Calculated properties

compound, symmetry, method, cell volume per atom [Å³/atom]
monoclinic CdFeOCl3, P2/m, r2SCAN+U, 28.0